Simulation summary

compound; symmetry; system; functional; E_surf [J/m²]
B2 AlNi(110); -; 4.1 Å slab; DFT (PBE); 1.65
orthorhombic CdPt2Sr2(100); Immm, no. 71; 4.5 Å slab; CHGNet 0.3.0 (machine-learned potential); 0.46
trigonal NiCoFe(11-20); P3m1, no. 156; 6.2 Å slab; EAM (force field); 2.03
monoclinic Al6P3Sb2As(100); C2, no. 5; 12.3 Å slab; PET-OMAD-S (machine-learned potential); 0.70